| Compound | Space group | System | Theory | Remark | Computed band gap [eV] | lab value |
|---|---|---|---|---|---|---|
| CaGa5 | F-43m | external pressure of 2 GPa | LDA | - | 0.0 | - |
| Ga3PAs2 | P3m1 | - | PBE+D3(BJ) | - | 0.9 | - |
| cubic Li3Bi | Fm-3m | +1.2% biaxial strain in the (001) plane | PBE+D3(BJ) | - | 0.3 | unstrained Li3Bi (Fm-3m): band gap 0.7 eV (thermal gap) |
| Cd3ZnS4 | Cm | - | HSE06@PBE | - | 2.3 | - |
| InGaSeTe | - | sheet | SCAN | - | 0.7 | - |
| Ba3ZrRu2O9 | P63/mmc | under biaxial strain of -1.2% in the (0001) plane | GGA-PBEsol | - | 0.0 | - |
| HfSn3S3Se5 | P3m1 | - | HSE03 | - | 1.0 | - |
| Na2FeO4 | Cmcm | no spin | GGA-PBE | - | 0.0 | - |
| BaSi2 | P6/mmm | -1% uniaxial strain parallel to [1-100] | GGA-PBEsol | - | 0.0 | unstrained BaSi2 (phase not stated): band gap 1.3 eV (indirect, approximate) |
| 2H-AlP | - | - | B3PW91 | - | 3.3 | AlP (phase not stated): band gap 2.45 eV (approximate) |
| Nb3ZrO8 | Cmmm | under biaxial strain of +3.6% in the (010) plane | GGA-PBEsol | - | 0.0 | - |
| HfO2 | P42/nmc | - | GW (G0W0 from PBE) | - | 6.0 | HfO2 (phase not stated): band gap 5.6 eV (approximate, gate dielectric) |
| Ge5SiN8 | R-3m | - | mBJ | - | 3.5 | - |
| tetragonal PbTiO3 | P4mm | +4.5% uniaxial strain along [110], other dimensions held | GLLB-SC | - | 3.1 | - |
| GeSi2O6 | C2 | -3% biaxial strain in the (001) plane | HSE06@PBE | - | 6.8 | - |
| BaSrTi2O6 | Pmm2 | - | GGA-PBEsol | - | 2.0 | Ba0.5Sr0.5TiO3 (alloy, Pm-3m): optical gap 3.05 eV (film, spin-coated at 5500 rpm on Si(100), annealed 850 C, reflectance Tauc plot) |
| CoRu3AgCd3 | P4mm | - | WC | - | 0.0 | - |
| Al2PAs | P3m1 | under biaxial strain of +0.75% in the (0001) plane | HSE06@PBE | - | 2.1 | - |
| MgZn4O5 | R3m | +3% biaxial strain in the (0001) plane | GGA-PBE | - | 0.9 | Zn0.8Mg0.2O (alloy, wurtzite, P63mc): optical gap 3.75 eV (film, 300 K, nominal composition, Mg fraction 0.1725 by EDX, Tauc plot of absorption) |
| Sr2HfSnN4 | C2/m | - | AM05 | - | 1.1 | - |
| Sb | - | 2D form | HSE | doubtful: the k-points may have missed a band edge, or a crossing of bands | 0.3 | - |
| Si2GeSn | Cm | -3.6% uniaxial strain parallel to [100] | r2SCAN+rVV10 | - | 0.0 | - |
| h-ScN | P63/mmc | - | HSEsol | - | 1.4 | ScN (Fm-3m): band gap 0.9 eV |
| Ga2AlSb3 | P3m1 | - | HSE | - | 0.9 | - |